Simulation summary

At the HSE06, with r2SCAN's spin-orbit correction level, Ba3InAsP2 (Cmce) (light: sun, lifetime: 1, gap: HSE06, bands: semilocal) shows a calculated energy gap of the cell's light-absorbing material of 1.24 eV.
At the r2SCAN+rVV10 level, TlIn3Te5 (R32) shows a magnetic moment per atom of 0.00 μ_B/atom.
At the r²SCAN level, CaMg₈B₁₂O₃ (P3m1) shows a ΔH_f of -0.86 eV atom⁻¹.
According to r²SCAN, Hf₆TaN₇ (R-3) has a ΔH_f of -1.76 eV atom⁻¹.
According to r²SCAN, ordered Mg₀.₅Zn₀.₅Ru (I4/mmm) has a bulk modulus of 147 GPa.
At the r²SCAN level, Rb₄Si₅O₁₂ (P4₂/n) (temperature: 300) shows a κ_ph ∥ c (300 K, BTE, r2SCAN) of 2.74 W m⁻¹ K⁻¹.
At the r2SCAN+rVV10 level, CsSb₂I₇ (Fmm2) shows a static dielectric constant κ of 17.6.
At the a learned potential, quasi-harmonic to first order, on a structure that the potential relaxed and DFT didn't level, Co2FeGe (Fm-3m) shows a thermal expansion coefficient along the c axis at 300 K from a machine-learned potential of 9.6 ×10⁻⁶ K⁻¹.